With hybrid DFT (HSE06), we obtain for Cl<sub>2</sub>F<sub>2</sub>O<sub>5</sub> in P2<sub>1</sub>2<sub>1</sub>2<sub>1</sub> a calculated direct gap E<sub>g</sub>^dir of 5.55 eV.
Calculations on Ca<sub>3</sub>O<sub>6</sub>ScTi in R-3c with hybrid DFT (HSE06) yield a calculated direct gap E<sub>g</sub>^dir of 2.02 eV.